{"formula": "NbCl5 + Al(C2H5)3 → Nb(C2H5)Cl4 + Al(C2H5)2Cl (gas-phase ligand exchange)", "xc": "transition-state theory with Eckart tunneling on ωB97M-V//ωB97X-D3(BJ)", "remark": "not checked against measurements; in ωB97M-V at 300 °C it's limited by collisions, so only an upper bound; overstated, as the saddle lies below the reactants", "log10 of the reaction probability per collision (100 °C, high-pressure limit)": 0.0, "log10 of the reaction probability per collision (200 °C, high-pressure limit)": 0.0, "log10 of the reaction probability per collision (300 °C, high-pressure limit)": -0.1, "log10 of the reaction probability per collision (400 °C, high-pressure limit)": -0.5}
{"formula": "MoF6 + Al(CH3)3 → Mo(CH3)F5 + Al(CH3)2F (gas-phase ligand exchange)", "xc": "transition-state theory with Eckart tunneling on ωB97M-V//ωB97X-D3(BJ)", "remark": "not checked against measurements", "log10 of the reaction probability per collision (100 °C, high-pressure limit)": -6.5, "log10 of the reaction probability per collision (200 °C, high-pressure limit)": -6.2, "log10 of the reaction probability per collision (300 °C, high-pressure limit)": -6.0, "log10 of the reaction probability per collision (400 °C, high-pressure limit)": -5.8}
{"formula": "Mo (110), bare", "case": "reaction MoCl5 → MoCl4* + Cl* at a full inhibitor layer of C6H6 (bound by C6H6 → C6H5* + ½ H2; 2.6 per nm²), 1.54 nm² cell, gas at 10 Pa", "xc": "transition-state theory on r²SCAN+rVV10", "remark": "not checked against measurements; an upper limit; the inhibitors move aside, over an unknown barrier; with estimated vibrations", "log10 of the reaction probability per collision (400 °C)": 0.0}
{"formula": "gas-phase abstraction Ru(cymene)(chd) + H → Ru(cyclo[C(CH(CH3)2)CHCHC(CH2)CHCH])(chd) + H2", "case": "chd: 1,3-cyclohexadiene, cymene: p-cymene", "xc": "transition-state theory with Eckart tunneling on ωB97M-V//ωB97X-D3(BJ)", "remark": "not checked against measurements", "log10 of the reaction probability per collision (100 °C, high-pressure limit)": -5.9, "log10 of the reaction probability per collision (200 °C, high-pressure limit)": -5.3, "log10 of the reaction probability per collision (300 °C, high-pressure limit)": -4.8, "log10 of the reaction probability per collision (400 °C, high-pressure limit)": -4.5}